| Formula | Space group | Case | Method | Remark | Result |
|---|---|---|---|---|---|
| MgTlO₆Br | P312, trigonal | cell parameters taken from MgTlO₆I | DFT-PBEsol | doubtful: two programs disagree under PBEsol | calculated band gap 0.00 eV |
| V₃MoC₄ | I4/mmm, tetragonal | - | DFT (r2SCAN) | doubtful: two programs disagree under PBEsol | energy of formation -0.42 eV/atom |
| Hg₃Zn₅S₇Se | P3m1, trigonal | - | PET-MAD-S 1.6 (machine-learned potential) | - | bulk modulus 64 GPa |
| Mg₆GeO₈ | Fm3̄m, cubic | (001)-plane biaxial strain: -1.6% | DFT (r2SCAN) | - | hole mass (harmonic mean over directions) 1.293 m_e; energy relative to the unstrained cell 5.483 meV/atom; mean in-plane stress, positive in tension -5.513 GPa |
| NbVSe₅ | P4/nmm, tetragonal | - | PET-MAD-S 1.6 (machine-learned potential) | without LO-TO splitting | top optical phonon 400 cm-1 |
| Ag₂CdSiS₄ | I4̄2m, tetragonal | - | MN15-L | - | hole mass (harmonic mean over directions) 0.982 m_e |
| In5AlSb3As3 | P3m1 | - | MACE-MPA-0 (machine-learned potential) | - | bulk modulus 46 GPa |
| MgInSnSb | P4mm | +1.5% uniaxial strain along [001], other dimensions held | DFT (r2SCAN) | - | energy relative to the unstrained cell 0.455 meV/atom; uniaxial stress, positive in tension 0.329 GPa |
| Ta2GaC MAX phase | P63/mmc | at 4 GPa | DFT (r2SCAN) | - | change in volume -1.814 % |
| CsMg₄SbAs₂ | P4/mmm, tetragonal | (100)-plane biaxial strain: +1% | hybrid DFT (HSE06) | - | lattice constant c 11.27 Å; density 3.534 g/cm³; mean distance to the nearest neighbour 2.853 Å; shortest distance from Mg to its first shell of neighbours 2.632 Å; longest distance from Mg to its first shell of neighbours 3.235 Å; strain normal to the (100) plane -0.273 % |
| LaSc₃Co₄Ge₂Si₂ | I4mm, tetragonal | (001)-plane biaxial strain: -1% | DFT (LDA) | - | density of states within about 0.4 eV of the Fermi level 0.747 states/eV per atom |
| V₂Mo₃ | R3̄m, rhombohedral | - | hybrid DFT (HSE06) | - | density of states within about 0.2 eV of the Fermi level 0.473 states/eV per atom |
| Ge₃SeTe₂ | Pmmn, orthorhombic | +2% biaxial strain in (100), no Poisson relaxation | DFT (r2SCAN) | - | energy relative to the unstrained cell 3.027 meV/atom; mean in-plane stress, positive in tension 1.015 GPa |
| Co₃CuInBi | P3m1, trigonal | - | DFT-PBEsol | - | density 11.18 g/cm³; mean distance to the nearest neighbour 2.552 Å; lattice constant a 4.280 Å; lattice constant c 5.284 Å; mean distance from the Co site to its first shell of neighbours 2.750 Å |
| Zr₂Al₃ | Cmcm, orthorhombic | - | DFT-PBEsol | - | density of states within about 0.2 eV of the Fermi level 0.386 states/eV per atom |
| Ru₃NiAl₄ | Cmmm, orthorhombic | +0.8% [001] uniaxial strain | DFT-PBEsol | - | volume 12.9 Å³/atom |